First-principles data

Compound; Space group; Functional; Remark; Magnetic moment [μB per atom]
Y3ThP4; Cmmm; r²SCAN; -; 0.0
Y2Ni2I; P-6m2; r²SCAN+rVV10; the magnetic order is undecided; 0.1
U2PtC2; I4/mmm; r²SCAN; -; 0.6
Ca3MgV2O9; P-3c1; r²SCAN; -; 0.0
UCu2Sn2; P4/nmm; r²SCAN; -; 0.0
spinel calcium indium sulfide; -; r²SCAN; -; 0.0
Y5AgSn3; P63/mcm; r²SCAN; -; 0.2
Sr2(O2)Cl2; C2/m; r²SCAN+rVV10; -; 0.0